Computed values

PBEsol (partly with r²SCAN force constants) + T-matrix and Boltzmann transport gives the N_i defect in 4H-SiC (4H polytype, neutral, 1 unpaired electron, 1e20 defects/cm³) (remark: the same calculation in r2SCAN missed its lab check; leaves out scattering by the defect's spin or reorientation; from a small supercell, whose images affect the defect strongly) a mean phonon relaxation rate due to defect scattering at 2 THz of 0.45 ns⁻¹, a mean phonon relaxation rate due to defect scattering at 3 THz of 3.3 ns⁻¹, a mean phonon relaxation rate due to defect scattering at 4 THz of 21 ns⁻¹, a mean phonon relaxation rate due to defect scattering at 6 THz of 170 ns⁻¹, a mean phonon relaxation rate due to defect scattering at 8 THz of 110 ns⁻¹ and a mean phonon relaxation rate due to defect scattering at 12 THz of 67 ns⁻¹.